Task: estimate the vdW-DF2 result for WF6 on clean Co(0001) (intact molecule, surface coverage 1.19 nm^-2) (remark: the same calculation in r2SCAN+rVV10 missed its lab check; partly dissociated, with a bond stretched by over 18%).
Answer: energy of adsorption, negative when adsorption is favorable 0.20 eV

Task: estimate the r2SCAN+rVV10 result for N_i (intralayer) in free-standing monolayer 2H-MoTe2 (remark: the same atoms are lower as another defect; not checked against measurements).
Answer: neutral defect formation energy referenced to N2 gas 2.00 eV

Q: What does r2SCAN+rVV10 give for the reaction ZnBr* + F* + SiBr4(g) → ZnBr2* + SiFBr3(g) at a top Zn atom (originally bonded to 5 F) on ZnF2(110) (1.65 nm² cell) (remark: not checked against measurements)?
A: The reaction energy for uptake of the ligand is -0.91 eV.

Q: What does r2SCAN give for Ge_i in amorphous Si3N4 (charge state 0, ground-state site in each structural model, averaged over models) (remark: this method missed its lab check; a learned potential made the glass; the guest binds to a flaw of the glass in some cells)?
A: The d_NN of Ge is 1.93 Å.

Task: estimate the HSE06 ΔSCF on r2SCAN geometries result for an oxygen–gallium divacancy (VO–VGa) in beta-Ga2O3 (space group C2/m) (charge -1, on the Ga site with 4 O at 1.84 to 1.87 Å, the Ga site with 4 O at 1.84 to 1.87 Å, the O site with 3 Ga at 1.84 to 1.94 Å and the Ga site with 4 O at 1.84 to 1.87 Å, atom: Ga with 6 O at 1.93 to 2.03 Å, part of the defect) (remark: such values missed their lab check, which had only other elements).
Answer: Ga 2p BE shift referenced to the mean over Ga sites in the pristine host -0.62 eV

Q: What does r2SCAN+rVV10 give for H2S adsorbate on a bare β-Mo2N(001) slab (intact molecule, surface coverage 0.69 nm^-2) (remark: the surface is metastable, as it has a lower form; at best metastable, as a reacted form is lower in r2SCAN+rVV10; a bond of the surface opens)?
A: The surface deformation energy is 0.14 eV, the adsorbate strain energy (distortion/interaction analysis) is 0.01 eV, the interaction energy of the strained adsorbate and surface in the distortion/interaction analysis is -1.19 eV, the non-local van der Waals contribution to the adsorption energy is -0.19 eV, the change in zero-point energy upon adsorption is 0.08 eV and the largest harmonic wavenumber of the adsorbed species is 2614 cm^-1.

Q: What does PBEsol on HSE06 geometries give for the H-vacancy pair (H_i–V_Si) in 3C-SiC (space group F-43m) (3C polytype, charge -1, spin 1, about C3v symmetry, nucleus: Si with 4 C at 1.88 to 1.89 Å, 4.65 Å from the atom with the most spin, mean of 6 alike)?
A: The Voronoi atomic spin population ρ is 0.005 electrons.

Q: What does r2SCAN+rVV10 give for MoCl5 adsorbed on a full inhibitor layer of ethanol (bound by EtOH → C2H5O* + ½ H2; 6.7 per nm²) on bare TiN(100) (1.78 nm² cell) (remark: the adsorbed precursor is ionized, so this holds only at about one per cell)?
A: The shortest Cl–H distance between the molecule and an inhibitor (Cl in the molecule, H in the inhibitor) is 2.76 Å, the Δz of the precursor's Mo from the undisturbed layer's top heavy atom, positive above it is 3.1 Å and the net charge of the adsorbed molecule by Bader charge analysis is -0.74 e.

Q: What does HSE06-D3(BJ)//r2SCAN+rVV10 give for the reaction O-H* + Ru(tmm)(CO)3 → O-Ru(CO)3(tmm·H)* (Ru(tmm)(CO)3 = tricarbonyl(trimethylenemethane)ruthenium) at a full inhibitor layer of trimethoxy(propyl)silane (bound by Si(nPr)(OMe)3 + H* → SiC5H13O2* + CH4O; 1.6 per nm²) on amorphous Ta2O5 surface with an OH density of 4.7 nm⁻² (cell footprint 1.27 nm²) (remark: not checked against measurements; a higher saddle may lie on the way; an unconfirmed saddle; one patch of a glass that a learned potential made; the slab has a lower form)?
A: The energy of the transition state with respect to the separated reactants is 0.79 eV, the E_a from the adsorbed state is 1.53 eV and the ΔE_TS, inhibited minus uninhibited surface, each at its best site is 0.65 eV.

Q: What does HSE06 give for interstitial H near the interface of amorphous SiO2 on amorphous InGaZnO4 (1.0 Å into the amorphous InGaZnO4 from interface 1, bonded to 1 O at charge +1, bonded to 2 Ga at charge -1) (remark: one site in one model; one charge is only metastable; this method missed its lab check)?
A: The Fermi level above the amorphous InGaZnO4 VBM at which charge states +1 and 0 have equal formation energy is 5.87 eV, the thermodynamic transition level (+1/0), energy below the conduction band minimum of amorphous InGaZnO4 is -3.25 eV, the Fermi level above the amorphous SiO2 VBM at which charge states +1 and 0 have equal formation energy is 6.25 eV, the thermodynamic transition level (+1/0), energy below the conduction band minimum of amorphous SiO2 is 1.23 eV, the Fermi level above the amorphous InGaZnO4 VBM at which charge states +1 and -1 have equal formation energy is 3.77 eV and the thermodynamic transition level (+1/-1), energy below the conduction band minimum of amorphous InGaZnO4 is -1.15 eV.

Task: estimate the r2SCAN+rVV10 result for wurtzite-type Al0.75Sc0.25N containing 2.08 at.% substitutional arsenic on an anion basis (fully relaxed, single Al36Sc12N47As SQS).
Answer: volume per cation site 22.79 Å3, lattice constant ratio (c/a) 1.545 and mean u parameter 0.3925

Task: estimate the r2SCAN with HSE06 band edges result for interstitial Al in β-Si3N4 (space group P63/m) (remark: a lower state may be missing; a further charge may be stable).
Answer: most positive stable charge 3 e